{"compound": "an adlayer of NO on Mo(110)", "system": "1.12 nm² cell", "method": "RPBE//rev-vdW-DF2", "ΔE_ads per adsorbate (mean, 0.9 nm^-2, negative = exothermic) [eV]": -2.97, "ΔE_ads per adsorbate (mean, 3.6 nm^-2, negative = exothermic) [eV]": -3.03, "ΔE_ads per adsorbate (mean, 5.3 nm^-2, negative = exothermic) [eV]": -2.83, "ΔE_ads per adsorbate (mean, 7.1 nm^-2, negative = exothermic) [eV]": -2.56, "ΔE_ads per adsorbate (mean, 8.9 nm^-2, negative = exothermic) [eV]": -2.27, "ΔE_ads per adsorbate (mean, 10.7 nm^-2, negative = exothermic) [eV]": -2.11}
{"compound": "an adlayer of chd on Rh(111)", "system": "1.01 nm² cell, chd: 1,3-cyclohexadiene", "method": "r²SCAN+rVV10//rev-vdW-DF2", "remark": "not checked against measurements; a forced packing, past saturation; the slab's lower magnetic state isn't used", "ΔE_ads per adsorbate (mean, 4.0 nm^-2, negative = exothermic) [eV]": -1.36}